Simulation summary

When CsRbBr2F2 in Cmcm is calculated with GGA-PBEsol, the ΔHf is -1.89 eV/atom. We ran PET-MAD-S 1.6 (machine-learned potential) on the Y-Cu-Pd-Ga compound Y3Cu2Pd2Ga4 in Cm and found that its ΔHf is -0.71 eV/atom. When the ytterbium cobalt nickel silicide Yb2CoNi3Si4 in C222 is calculated with r²SCAN (remark: doubtful), the ΔHf is -0.73 eV/atom. When Hf3TiS4Se4 in Pm is calculated with r2SCAN+rVV10 (remark: doubtful: it includes the strain energy of another functional's geometry), the ΔHf is -1.64 eV/atom. When Zr2MnCu in P4/mmm is calculated with HSE (remark: doubtful: it includes the strain energy of another functional's geometry), the ΔHf is 0.23 eV/atom. When the Hf-Au compound HfAu8 in I4/mmm is calculated with GGA-PBEsol, the ΔHf is -0.19 eV/atom. We ran GGA-PBEsol on In2Al5GaSb2As6 in Fmm2 and found that its ΔHf is -0.26 eV/atom. When Ba6Au3As2P in Immm is calculated with PET-OMat-S+D3(BJ) (machine-learned potential), the ΔHf is -0.92 eV/atom. When the lanthanum ruthenium selenide La5RuSe4 in I4/m is calculated with HSE (remark: doubtful: it includes the strain energy of another functional's geometry), the ΔHf is -1.82 eV/atom. When the Sr-Mg compound Sr4Mg3 in I4/mmm is calculated with LDA, the ΔHf is -0.03 eV/atom. We ran SevenNet-0 (machine-learned potential) on Ag2GaAl4 in R-3m and found that its ΔHf is -0.03 eV/atom. We ran HSE on the Ta-Mo compound Ta5Mo2 in C2/m (remark: doubtful: it includes the strain energy of another functional's geometry) and found that its ΔHf is -0.16 eV/atom. We ran GGA-PBEsol on RbLiH2BrCl3 in P1 and found that its ΔHf is -1.23 eV/atom. When the Ta-W compound TaW2 in P63/mmc is calculated with r2SCAN-L, the ΔHf is 0.09 eV/atom. When the Au-Cu-In compound Au6CuIn2 in P42/mnm is calculated with GGA-PBEsol, the ΔHf is -0.12 eV/atom. When the calcium zinc aluminum silicide CaZn2AlSi in I-4m2 is calculated with rev-vdW-DF2 (remark: doubtful: it includes the strain energy of another functional's geometry), the ΔHf is -0.27 eV/atom. When In2Al5P3Sb4 in R3m is calculated with optB88-vdW (remark: doubtful: it includes the strain energy of another functional's geometry), the ΔHf is -0.27 eV/atom. When the Y-Mn-Sn compound Y6MnSn2 in P-62m is calculated with GGA-PBEsol, the ΔHf is -0.41 eV/atom. We ran MACE-MPA-0 (machine-learned potential) on the calcium bismuth oxide CaBi2O4 in Fdd2 and found that its ΔHf is -1.81 eV/atom. When the Fe-Rh-Al compound FeRhAl2 in P4/mmm is calculated with GGA-PBEsol, the ΔHf is -0.74 eV/atom. When Zr3Hf2TiGe2P in Amm2 is calculated with GGA-PBEsol, the ΔHf is -0.95 eV/atom. When a freestanding sheet of LaFI2 in P63/mmc (1-layer-thick film) is calculated with r2SCAN+D3(BJ), the ΔHf is -2.88 eV/atom. When Sc8Te3Se9 in C2 is calculated with HSE, the ΔHf is -1.83 eV/atom. We ran r²SCAN on Cd3Hg2Se3S2 in Cm and found that its ΔHf is -0.54 eV/atom.